Calculated properties

compound  case  method  remark  result
clean (111) face of In2O3 in the bixbyite structure  etch step *InF2 + HF(g) → *InF2-F + H (on 1 O), where F is shared with In and In (HF splitting its H-F bond; once the site has reacted with 2 HF), in-plane cell area of 1.78 nm²  HSE06-D3(BJ)//r2SCAN+rVV10  -  theoretical E_gap (thin slab, incl. surface states, before reaction) 2.40 eV; highest occupied orbital energy of the initial slab on the absolute vacuum scale -7.38 eV; energy of the lowest unoccupied state of the initial slab, referenced to vacuum -4.98 eV; theoretical thin-slab energy gap with the products still on the surface, taking surface states into account 2.40 eV
the reaction Al(C2H5)(Cp)* → Al(C2H5)* + (Cp)* on Al/Sc-terminated Al3Sc(111)  -  r2SCAN+rVV10//rev-vdW-DF2  this method puts whole depositions too far uphill  ΔE_rxn (species adsorbed separately) -0.97 eV
solid C18H54AsN3Si6 (SMILES C[Si](C)(C)N([As](N([Si](C)(C)C)[Si](C)(C)C)N([Si](C)(C)C)[Si](C)(C)C)[Si](C)(C)C)  crystalline molecular solid, P21/c, 4 formula units per primitive unit cell, crystallographic disorder removed in the model  rev-vdW-DF2  -  dens. 1.179 g/cm3; lattice constant along the unique axis 20.749 Å
substitutional In on an Hf site near the amorphous HfO2/amorphous In3GaZn2O8 interface  6-coordinated site (all O) in amorphous HfO2, 5.6 Å away from interface 2  HSE06 hybrid DFT  one site in one model; a metastable level; this method missed its lab check  defect level (0/-1) above EV of a-In3GaZn2O8 1.12 eV; E_CBM(a-In3GaZn2O8) − ε(0/-1) 1.14 eV; defect level (0/-1) above EV of a-HfO2 1.03 eV; E_CBM(a-HfO2) − ε(0/-1) 4.52 eV